DFT results

| formula | symmetry | system | functional | remark | result |
|---|---|---|---|---|---|
| a-InZnO (In:Zn = 1:2) | - | interstitial H (charge 0; as H on metal; nearest metals Zn at 1.8 Å, Zn at 2.0 Å, In at 2.2 Å, Zn at 3.1 Å and Zn at 3.1 Å) | HSE06 on r²SCAN geometries | not checked against measurements; a learned potential made the glass; the structure isn't a minimum in HSE06; this form is never the stable one in HSE06 | standard deviation of the full EPR spectrum due to In, Ga and H hyperfine splittings 29.0 mT; rms width of the whole ESR spectrum from In, Ga and H hyperfine coupling with the dominant nucleus omitted 14.6 mT; normalized participation ratio of the spin density (~160-atom cell) 0.042 |
| aqueous oxidation of the Si-Si bond of Si(SiH3)(OH)2-SiH3 (a cluster model of silicon) by H2O2 with H3O⁺ | - | 3 extra waters included explicitly, relative to the preassociated etchant at 1 M, multistep oxidation path | ωB97M-V/SMD//B3LYP-D4 | this method missed its lab check | Gibbs free energy of activation ΔG‡ at 25 °C for the greatest climb from the reactants or any previously reached minimum 90.6 kJ/mol; log10(k_Eyring/s⁻¹) per bond at 25 °C with 1 mol/L pre-associated etchant -3.1 |
| c-In2O3 | - | Br atom occupying an O lattice site, charge +1, atom: O with 4 In at 2.07 to 2.24 Å, 4.4 Å from the defect | HSE06 ΔSCF on r²SCAN geometries | such values missed their lab check | change in oxygen 1s binding energy from its perfect-crystal value 0.70 eV |
| diamond cubic Si | Fd-3m | Ge on Si's site next to interstitial C, charge 0, Cs symmetry, local vibrational mode: the highest of 2 | RPBE at r²SCAN's lattice | - | harmonic vibrational frequency (64-site supercell, single k-point) 966 cm-1 |
| a free-standing (100) film of 6 cation layers cut from antipolar orthorhombic (Pbca) HfO2 | - | indexed on a 10.0 × 5.2 × 5.0 Å cell, with 3 H2O taken up on each face per 26 Å² cell | r²SCAN+rVV10 | not checked against measurements | mean cation q_Bader (cation layer 1 from the surface, two-face average) 2.67 e; mean cation q_Bader (cation layer 2 from the surface, two-face average) 2.66 e; mean cation q_Bader (cation layer 3 from the surface, two-face average) 2.66 e |
| Ir(111) with adsorbed OBO | - | - | rev-vdW-DF2 | - | shortest adsorbate-to-substrate O–Ir bond distance 2.16 Å; shortest adsorbate-to-substrate B–Ir bond distance 2.49 Å; internal O-B bond length of the adsorbate 1.29 Å |
| Al-substituting Zr at the [001] symmetric tilt Σ5 (210) grain boundary in CsCl-type NiAl | - | most favorable segregation site, 1 solute per 0.73 nm² | DFT (r2SCAN) | - | distance from the Zr solute to the nearest Ni atom 2.56 Å; distance from the Zr solute to the nearest Al atom 2.93 Å; Bader charge of the Zr solute 1.47 e; Voronoi volume VV of solute Zr 15.0 Å³ |
| amorphous InGaZnO4 | - | O atom (bonded to 1 In, 1 Ga and 2 Zn at 1.84 to 2.42 Å), defect-free, quenched sample 8 | LAK on r²SCAN geometries | such values missed their lab check; a learned potential made the glass | electric quadrupole coupling constant C_Q of the O-17 nucleus 3.50 MHz |